Calculated properties

Formula  Case  Theory  Remark  Result
3-atom Bi cluster on θ-TaN(0001) with a full layer of NH in the sites of the next N  minimum-energy configuration found, non-reacted with the surface  RPBE  the same calculation in r2SCAN+rVV10 missed its lab check; the intact adatom is only metastable; an idealized termination  E_b/n relative to isolated adatoms (positive = attractive) 1.43 eV; adatom detachment energy (one atom, final state an isolated adatom) 1.90 eV
Sn2 cluster adsorbed on clean RuAl(110)  minimum-energy configuration found, non-reacted with the surface  r2SCAN+rVV10  this method missed its lab check; the program warned about an electronic state; the slab's magnetism may be an artefact  E_b/n relative to isolated adatoms (positive = attractive) -0.06 eV; adatom detachment energy (one atom, final state an isolated adatom) -0.13 eV; cluster binding energy per atom with respect to atoms in vacuum (> 0 if bound) 4.58 eV
supported 2-atom Zn cluster on hydroxylated m-HfO2(-111) bearing 2.3 terminal and 2.3 bridging OH groups per square nanometre  minimum-energy configuration found, non-reacted with the surface  rev-vdW-DF2  the same calculation in r2SCAN+rVV10 missed its lab check; a cluster changed between flat and heaped in this method; the heaped form may be barely stable, or a saddle  E_b/n relative to isolated adatoms (positive = attractive) 0.00 eV; adatom detachment energy (one atom, final state an isolated adatom) 0.01 eV; formation energy per atom with respect to bulk metal 0.81 eV; cluster binding energy per atom with respect to atoms in vacuum (> 0 if bound) 0.29 eV
a 2-atom Bi cluster on monolayer 1T-SnS2  lowest form found, unreacted with the surface  DFT-PBEsol  the same calculation in r2SCAN+rVV10 missed its lab check; the intact adatom is only metastable  E_b/n relative to isolated adatoms (positive = attractive) 0.49 eV; adatom detachment energy (one atom, final state an isolated adatom) 0.97 eV
Sn_6 adsorbed on TMS-functionalized α-cristobalite SiO2(101) (2.4 O-TMS and 2.4 OH groups per nm²)  minimum-energy configuration found, non-reacted with the surface  rev-vdW-DF2  the same calculation in r2SCAN+rVV10 missed its lab check; an atom lies within the surface; may include a change of the surface itself; includes the cost of raising sunken adatoms to the surface  E_b/n relative to isolated adatoms (positive = attractive) 2.11 eV; adatom detachment energy (one atom, final state an isolated adatom) 2.89 eV
2-atom Pt cluster adsorbed on H-passivated Si(100)-2×1, one H bonded to every dimer atom  energetically lowest form found, including reactive binding to the surface  HSE06+D3(BJ)//r2SCAN+rVV10  the same calculation in r2SCAN+rVV10 missed its lab check; an atom lies within the surface; the lowest form lies wholly beneath the top layer; it reacts with the surface, and a lower structure may well be missing  E_b/n relative to isolated adatoms (positive = attractive) 0.11 eV
3-atom titanium cluster supported on bare β-Si3N4(0001)  energetically lowest form found, including reactive binding to the surface  DFT-PBEsol  the same calculation in r2SCAN+rVV10 missed its lab check; may include a change of the surface itself; it reacts with the surface, and a lower structure may well be missing; the surface is metastable, as it has a lower form  E_b/n relative to isolated adatoms (positive = attractive) -0.35 eV; formation energy per atom with respect to bulk metal -1.86 eV; cluster binding energy per atom with respect to atoms in vacuum (> 0 if bound) 7.68 eV